DFT results

NiAs-type PtSb (11$\bar{2}$0), thickness t = 8.5 Å by AM05 → work function 4.62 eV
zinc-blende Si$_{0.5}$Sn$_{0.5}$ by rev-vdW-DF2 → shear modulus (Hill average) 36.65 GPa, Young's modulus (Hill average) 89.65 GPa, elastic constant C11 89.51 GPa, elastic constant C12 36.20 GPa, elastic constant C44 45.35 GPa, Poisson's ratio (Hill average) 0.223
monoclinic SnGe$_2$SeTe$_2$ (0 1 0) (space group No. 8), thickness t = 6.3 Å by DFT (r2SCAN) → electron affinity 4.20 eV
rock-salt TaC (space group Fm-3m), N substituting for C, 1 in 16 by optB88-vdW (remark: doubtful: it includes the strain energy of another functional's geometry) → substitution energy -1.05 eV
tetragonal Y$_4$P$_2$SeS$_2$ (space group No. 111) by hybrid DFT (HSE06) (remark: doubtful: it includes the strain energy of another functional's geometry) → energy of mixing from Y4P2Se3 and Y4P2S3 in the P-43m structure 0.644 meV/atom
orthorhombic Ga$_2$AlN$_3$ (space group No. 44), Hg at the Ga position, 1 out of 10 by DFT (r2SCAN) → net spin moment of the cell 1 μB, largest spin moment on one atom 0.187 μB
rhombohedral ordered InP$_{0.75}$As$_{0.25}$ (space group No. 166), neutral P antisite on the In site (next to 6 P), 32-atom simulation cell, with respect to the elemental phases by r2SCAN+rVV10 (remark: doubtful: it includes the strain energy of another functional's geometry) → formation energy 0.76 eV
NaCl-type rubidium bromide (1 1 0), thickness t = 14.9 Å by DFT (PBE) → ionization potential 5.45 eV
rhombohedral InCu$_3$O$_2$ (0001) (space group No. 166), thickness t = 6.5 Å by DFT (PBEsol) → mean distance to the nearest neighbour 1.916 Å, distance between the film's outermost nuclei 4.112 Å, shortest distance between two atoms 1.823 Å
GeSi11 (space group P3m1), neutral Ge vacancy, 48-atom cell, Si-rich by DFT (PBE) (remark: doubtful: the reference from which the result counts may be unsound) → formation energy 3.46 eV
ordered BiSbSe$_{1.5}$Te$_{1.5}$, neutral Te antisite on the Se site (next to 1 Bi and 2 Sb) in a sheet, 20 atoms/cell by DFT-LDA (remark: doubtful) → electron affinity 5.07 eV
tetragonal hafnium germanate (space group No. 88), Zr at the Hf position, 1 out of 4 by HSEsol → computed widest gap near the Fermi level 5.732 eV, computed gap between filled and empty levels 5.732 eV
HfGe2 (space group Cmcm), (010) surface, 7.4 Å film by DFT (PBEsol) → work function 4.22 eV
rhombohedral GeSiCSn (11$\bar{2}$0) (space group No. 160), thickness t = 9.4 Å by DFT (PBEsol) (remark: doubtful: it includes the strain energy of another functional's geometry) → surface energy 1.18 J/m²
Cd2SeTe (space group P3m1), (11-20) surface, 4.4 Å film by HSE06@PBE → electron affinity 3.23 eV
hexagonal CoCu (11$\bar{2}$0) (space group No. 187), thickness t = 3.7 Å by MACE-MPA-0 (machine-learned potential) → surface energy 1.92 J/m²